[r2SCAN+rVV10] otherwise H-covered Si(001)-2×1, gain peak (mostly the antisymmetric Ge-H stretch of GeH3 bonded to Ge) in the infrared difference spectrum (after less before, reacting groups only, field normal to the surface, 20 cm-1 line width) of the step Ge2H6(g) → GeH3* + GeH3* (at neighbouring atoms of two dimers in one row (bare Si and bare Ge)), 2.4 nm² cell (remark: the product may have lower forms): harmonic frequency = 2151 cm^-1